Calculated properties

With RPBE//rev-vdW-DF2, we obtain for cyclo[C(CH3)CH2CH2CH2CH2] adsorbed on Ir(100) (remark: the same calculation in rev-vdW-DF2 missed its lab check) a formation energy w.r.t. CH4(g) + H2(g) of 5.79 eV.

With RPBE//rev-vdW-DF2, we obtain for BH2 adsorbed on Ru(10-15) precovered with 2.4 Me-amd per nm² (1.69 nm² cell, Me-amd: N,N'-dimethylacetamidinate) (remark: the same calculation in rev-vdW-DF2 missed its lab check on clean surfaces) a formation energy w.r.t. BH3(g) + H2(g) of -1.50 eV.

With HSE06, we obtain for a C vacancy near the SiO2 interface on both polar faces of 4H-SiC (model 3) (1.2 Å into the 4H-SiC from interface 1, the Si face, (0001), of 4H-SiC against SiO2, at a site bonded to 4 Si, Fermi level at the VBM of 4H-SiC, against graphite) (remark: one site in one model; not converged with the cell's size; not checked against measurements) a formation energy (q = -2) of 9.87 eV.

With optB88-vdW//rev-vdW-DF2, we obtain for NH2 on Mo(321) with 12.6 preadsorbed NH per nm² (1.11 nm² cell) (remark: the same calculation in rev-vdW-DF2 missed its lab check on clean surfaces) a formation energy w.r.t. NH3(g) + H2(g) of -1.61 eV and an adsorption energy difference from the bare surface (positive if weaker) of 0.14 eV.

Calculations on CH3O on Cl-precovered Rh(211) (5.6 Cl/nm²) (1.07 nm² cell) with optB88-vdW//rev-vdW-DF2 (remark: the same calculation in rev-vdW-DF2 missed its lab check on clean surfaces) yield a formation energy (gas-phase references: CH4, H2O, H2) of 1.04 eV and an adsorption energy difference from the bare surface (positive if weaker) of 0.73 eV.